Computed values

B3LYP-D4/C-PCM gives IM2 (aqueous Si–O cleavage by OH⁻, SiF₃-OSi(OH)₃ cluster model of SiO₂) (4 further explicit waters, etchant at 1 mol/L, associative path; at this point: adduct) a Si-O distance (bond to the leaving group) of 1.643 Å.
DFT-r2SCAN predicts that the (Al(Si) + F(C)) complex in 4H-silicon carbide (4H polytype, charge 0, on the C site with 4 Si at 1.89 Å and the Si site with 4 C at 1.89 to 1.90 Å, atom: C with 3 Si at 1.85 to 1.86 Å and 1 Al at 1.93 Å, 1.9 Å from the defect) has a Bader charge of C (ground state) of -2.78 e and a change in the Bader charge of C (from the perfect crystal) of -0.05 e.
TASK on r²SCAN geometries gives GaSb (F-43m) with Be on 6.25% of the Ga sites (1.1×10²¹ cm⁻³) (periodic array of neutral dopants, at the undoped r2SCAN+rVV10 lattice, no spin-orbit coupling) (remark: the same calculation in HSE06 missed its lab check) a computed change in the band gap (undoped host with as many holes in jellium) of 0.002 eV, a rise of the absorption edge (undoped host with as many holes in jellium) of 0.732 eV, an optical effective mass (undoped host with as many holes in jellium) of 0.336 m_e and a unscreened plasma energy (undoped host with as many holes in jellium) of 2.12 eV.
CCSD(T)//ωB97X-D3(BJ) predicts that the gas-phase dissociative ionization e⁻ + Al(EtCp)Me2 → AlMe2 + EtCp⁺ + 2 e⁻ (remark: not checked against measurements; a ground state's spin is unsure) has a thermochemical threshold energy at 0 K of 11.42 eV.